r2SCAN meta-GGA gives MnCo$_{5}$Al$_{4}$ (P4/mmm, No. 123) (at 5 GPa) a mean density of states in a window of roughly ±0.2 eV centred on E$_{F}$ of 0.328 states/eV per atom, a degree of spin polarisation around E$_{F}$ of 50.37 % and a maximum spin magnetic moment on a single atom of 3.035 μ_B. r2SCAN+rVV10 gives HfNi2Al5 (I4/mmm) (-3% biaxial strain in the (001) plane) a mean density of states in a window of roughly ±0.2 eV centred on E$_{F}$ of 0.258 states/eV per atom, a strain energy per atom of 22.63 meV/atom and an average in-plane normal stress (+ tensile, − compressive) of -9.022 GPa. DFT-LDA gives ZrNbO$_{4}$ (R-3m, No. 166) (+2% uniaxial strain along [0001]) a mean density of states in a window of roughly ±0.2 eV centred on E$_{F}$ of 1.028 states/eV per atom. r2SCAN+SOC predicts that CsCl-type CoSi (Pm-3m) (+1.6% uniaxial strain along [001]) (remark: doubtful: the average over energy may be far from the value at the Fermi level itself, and can even change the other way) has a mean density of states in a window of roughly ±0.2 eV centred on E$_{F}$ of 0.496 states/eV per atom.